First-principles data

* Bi2BrICl4, sheet, +0.5% biaxial strain in its plane: DFT (PBEsol) electron effective mass 0.68 m0
* Si3C [P21/m]: vdW-DF-cx D(E) averaged from about 0.2 eV below to about 0.2 eV above EF 0.154 states/eV per atom
* Ga4AlAs5 [I-4]: DFT (PBEsol) length of lattice vector a 8.996 Å, unit-cell edge length c 5.689 Å, mass density 4.909 g cm⁻³, nearest-neighbor distance averaged over all atoms 2.462 Å, d_min(Ga–first shell) 2.464 Å, distance from Ga to its farthest first-shell neighbor 2.466 Å
* TiNbGe4 [F222]: SCAN D(E) averaged from about 0.2 eV below to about 0.2 eV above EF 0.321 states/eV per atom